DFT results

crystal & system & method & remark & ν̃_harm [cm^-1] & vibrational wavenumber in the harmonic approximation with hydrogen exchanged for deuterium [cm^-1] \\
\hline
AlN(10-10) fully covered with Al–NH2 and N–H groups (one adsorbate per top-layer Al or N) & band of the bend of NH bonded to three Al (the highest in wavenumber of 4 such; one mode per cell) at the reacting site after the step N-H* + HfCl4 → N-HfCl3* + HCl, 0.9 nm² cell & r2SCAN+rVV10 & noisy force constants; the product may have lower forms & 1103 & 825 \\